compound; system; method; remark; Gibbs free energy of TS6 relative to separated reactants (H transfer, 25 °C) [kJ/mol]
aqueous-phase Si–N bond breaking by HF in silicon nitride modeled by the Si(NH2)2(OH)-NHSiH3 cluster; associative pathway, 6 additional explicit waters, etchant concentration 1 mol/L; ωB97M-V/C-PCM//B3LYP-D4; "this method missed its lab check; in ωB97M-V/SMD it lies below a neighboring minimum, so is no barrier from that side"; -20.7